Simulation summary

1. ordered InP₀.₅As₀.₅ (P-6m2): SCAN+rVV10 (remark: doubtful: it includes the strain energy of another functional's geometry) energy per atom referenced to the P-3m1-ordered phase with 12% unlike pairs -0.314 meV atom⁻¹